## Ir2Pt (space group P-3m1), (0001) surface, 6.7 Å film
DFT (r2SCAN) results
vacuum work function: 5.52 eV

## Cu3Au-type PtNi3 (311), 6.5 Å slab
hybrid DFT (HSE06) results
remark: doubtful
vacuum work function: 4.40 eV

## Hf6PtBi (space group Pm-3), neutral Bi vacancy, 32-atom cell
N12-SX results
density of states within about 0.4 eV of the Fermi energy: 0.640 states/eV per atom

## RhNiCuZn (space group F-43m)
DFT-PBEsol results
second-order elastic constant C44: 119.2 GPa
VRH Poisson's ratio: 0.392

## scandium platinum antimonide (ScPt5Sb) (space group No. 123)
hybrid DFT (HSE06) results
remark: doubtful: the average over energy may be far from the value at the Fermi level itself, and can even change the other way
density of states within about 0.4 eV of the Fermi energy: 0.138 states/eV per atom

## zirconium chromium boride (ZrCrB) (space group No. 129)
optB88-vdW results
density of states within about 0.4 eV of the Fermi energy: 0.638 states/eV per atom

## Ba3IrC3N3 (space group P63/m), (0001) surface, 8.6 Å film
DFT (r2SCAN) results
vacuum work function: 1.81 eV

## Ba3CaSe4 (space group Cmmm)
DFT (LDA) results
calculated largest energy gap near the Fermi level: 1.761 eV
calculated HOMO-LUMO gap: 1.761 eV